{"formula": "zinc(II) oxide", "case": "complex formed by a sodium substitutional on zinc and an indium substitutional on zinc (NaZn–InZn)", "xc": "r2SCAN", "remark": "a level of Na_Zn may be missing", "Eb for In_Zn• + Na_Zn′ → (In_Zn-Na_Zn)× (> 0 is attractive) [eV]": 0.48}